Simulation summary

r²SCAN predicts that Fe15Si9Ti4V4 in #216 has a ΔEf of -0.4 eV atom⁻¹.

r2SCAN, for the best-conducting or the mean polarisation gives PtAu2Al6 in Immm a lowest plasmon energy ħω_p (highest-conductivity or averaged polarization) of 2.58 eV.

r²SCAN gives ordered CsRbAgIn2.5Ga0.5Te6 in #15 (temperature: 300) a maximum directional lattice thermal conductivity at 300 K from the Boltzmann transport equation with r2SCAN of 0.24 W/m·K, an isotope-pure κph at T = 300 K, averaged over directions (BTE, r2SCAN) of 0.21 W/m·K, a four-phonon contribution to the total scattering rate of heat-carrying phonons at 300 K (BTE, r2SCAN) of 34.6 %, a thermal-conductivity-weighted median phonon mean free path at 300 K from r2SCAN BTE calculations of 1.9 nm, a phononic thermal conductivity κph parallel to the crystallographic a axis at 300 K from the BTE at the r2SCAN level of 0.24 W/m·K and a r2SCAN lattice thermal conductivity κL in the b direction at 300 K from the phonon Boltzmann equation of 0.22 W/m·K.

r²SCAN gives Sc5GeS4 in I4/m a total magnetic moment per atom of 0.0 μB/atom.

r²SCAN gives GaGe3Ni4 in #26 a G of 70 GPa and a Young's modulus E of 181 GPa.

Boltzmann transport at a constant relaxation time (r2SCAN's bands fitted to HSE06's, with spin-orbit coupling) gives CsCu3O2 in #164 (temperature: 600, bands: hse06, doping: 21) a Seebeck coefficient at 600 K and an electron concentration of 10²¹ cm⁻³ in the constant relaxation time approximation of -111 μV/K, a conductivity mass for n-type doping of 10²¹ cm⁻³ at 600 K of 0.78 m_e, a complexity factor Nv*K* for n-type doping of 10²¹ carriers/cm³ at 600 K of 4.2, a (S²σ)_max for electron doping (CRTA, τ = 10 fs, T = 600 K) of 45.5 μW/(cm K²), a doping-optimised n-type power factor along the most favourable axis at 600 K for a 10 fs scattering time of 50.9 μW/(cm K²) and a best-to-worst-axis S²σ ratio at 600 K, at the electron concentration that maximises the best-axis S²σ of 1.5.

r2SCAN+rVV10 gives the (001) surface of Zn4SbAsI2 in I-42m an E_surf of 0.4 J/m^2.

HSE06+D3 gives SbBrCl2 in Pnma a ΔEf of -0.9 eV atom⁻¹.

Measurements on LiF (phase not stated) find a surface energy of 0.34 J/m² (78 K). r²SCAN predicts that a (0001)-oriented lithium fluoride surface in #194 has an E_surf of 0.4 J/m^2.

r2SCAN+rVV10 gives NaS4Sc3 in #166 a minimum plasma energy over polarizations of 0.38 eV, a plasma frequency anisotropy ωp,mid/ωp,max along the principal axes of 1, a fraction of incident solar radiation absorbed by a flat surface of 52 %, a daylight transmittance at a film thickness of 10 nm of 88 %, a −ε1/ε2 at 633 nm of 0.00 and a R(633 nm) of 18 %.

r²SCAN predicts that ordered GaTa0.5Nb1.5O6 in #12 has a ρ of 6.55 g/cm³, a decomposition energy (negative if stable) of 28 meV atom⁻¹ and a cohesive energy of 6.38 eV atom⁻¹.

r²SCAN gives Cs6CdIn6Sn6 in R-3 a G of 7 GPa and a Young's modulus E of 18 GPa.

r²SCAN gives a (001)-oriented GaMg2N4Sb surface in #121 (remark: may be polar) an E_surf of 1.9 J/m^2.

r2SCAN+rVV10 predicts that Mg3H4O in R-3m has a volume per atom of 10 Å³/atom.

Boltzmann equation in r2SCAN gives Cs6HfO8Rb2Sn in #1 a mean relative phonon linewidth at 300 K (BTE, r2SCAN) of 17.10 %.

derived from AMSET without the carriers' screening of phonons (r2SCAN's bands fitted to HSE06's, with spin-orbit coupling), and from the phonons' Boltzmann equation (r2SCAN+rVV10) gives NbSe3Tl in #14 (temperature: 300) an n-type zT_max at 600 K with κ_lat extrapolated from 300 K of 0.66.

r2SCAN+rVV10 gives Bi4CdGa4S in #160 a volume per atom of 30 Å³/atom.

Boltzmann equation in PET-MAD, on a structure that the potential relaxed and DFT didn't predicts that AlCdSbTe in #160 (temperature: 300) has a direction-averaged lattice thermal conductivity at 300 K from the phonon BTE with a machine-learning interatomic potential of 8.20 W/m·K, a largest eigenvalue of the κl tensor at 300 K (MLIP + BTE) of 9.03 W/m·K, a lattice contribution to the thermal conductivity at 300 K, minimized over direction (Boltzmann equation, ML interatomic potential) of 6.55 W/m·K, a ratio of κL along the most conductive direction to that along the least conductive at 300 K (Boltzmann transport, ML interatomic potential) of 1.38, an average lattice thermal conductivity without isotope scattering at 300 K from the Boltzmann transport equation with a machine-learned interatomic potential of 8.35 W/m·K and an average phonon linewidth as a percentage of frequency at 300 K from a BTE calculation with a machine learning potential (MLP) of 0.92 %.

r2SCAN+U gives Cs3MnO3 in P21/c a maximum on-site magnetic moment of 3.14 Bohr magnetons, a Js of 0.00 T and an energy of the lowest non-ferromagnetic order relative to the ferromagnetic state of -29 meV per magnetic atom.

r2SCAN+rVV10, with independent particles predicts that Ag3GeS4 in #121 has an imaginary refractive index k of the film at 193 nm of 1.36 and a real part of the film's complex refractive index at 193 nm of 2.30.

an independent-particle absorption spectrum (r2SCAN, shifted to G0W0's gap) predicts that Mo6S8Zr in #1 (gap: G0W0, wavelength: 589, thickness: 100) has a computed absorption onset relative to the band gap of 0.16 eV, an index of refraction at 589 nm of 4.25 and a refractive-index anisotropy at 589 nm of 0.639.

r²SCAN gives a (01-12)-oriented InN2Y surface in #156 an E_surf of 1.5 J/m^2.

HSE06, with r2SCAN's spin-orbit correction predicts that Al2CTe in #122 (wavelength: 405, thickness: 400, diameter: 20, bias: 0.8, gap: HSE06, bands: semilocal) has a computed photodiode band gap of 1.28 eV.

r²SCAN predicts that Tl2Te2O7 in P1 has a G of 31 GPa and a Young's modulus E of 82 GPa.

r2SCAN+U, with HSE06's ε∞ gives CuGdLaO6Ti in #1 a frequency of the highest optical mode at the Γ point (LO–TO splitting included) of 744 1/cm and a maximum refractive index n over all polarization directions of 2.26.

In the lab, Pb2P2Se6 (monoclinic, P21/c) shows a density of 6.13 g/cm³ (X-ray). r²SCAN predicts that lead hexaselenohypodiphosphate in #148 has a ρ of 5.38 g/cm³, a decomposition energy (negative if stable) of 31 meV atom⁻¹ and a cohesive energy of 3.14 eV atom⁻¹.

r²SCAN predicts that Cs6K4Pd3Pt2C10 in Cm has a ρ of 4.34 g/cm³, a decomposition energy (negative if stable) of 14 meV atom⁻¹ and a cohesive energy of 4.38 eV atom⁻¹.

r2SCAN0 gives Ca5Hg6O11 in #63 (remark: without LO-TO splitting) an ω_max(Γ) of 777 1/cm.

Boltzmann equation in PET-MAD, on a structure that the potential relaxed and DFT didn't gives GeO6Sr2Ti in #225 (temperature: 300, grain: 20) a ratio of coherences' conductivity κC to total lattice thermal conductivity at 300 K (Boltzmann equation, machine-learned force field) of 8.36 %, a MLIP-BTE ratio of four-phonon to total scattering for heat-conducting modes at T = 300 K of 12.0 %, a Λ at κ_cum/κL = 0.5 (MLP-based phonon BTE, 300 K) of 8.7 nm, a lattice thermal conductivity along the a axis at 300 K from the Boltzmann transport equation with a machine learning interatomic potential of 10.18 W/m·K, a MLIP-BTE κl ∥ b at 300 K of 10.18 W/m·K and a lattice contribution to the c-axis thermal conductivity at 300 K from Boltzmann transport theory with a machine learning potential (MLP) of 10.18 W/m·K.

r2SCAN+rVV10 gives Ge2Te3 in #162 a ΔEf of 0.0 eV atom⁻¹.

r2SCAN+U predicts that FeAl(BO3)2 in C2 has a total magnetic moment per atom of 0.0 μB/atom.

HSE predicts that thallium trifluoride in #167 has a computed Eg of 3.5 eV.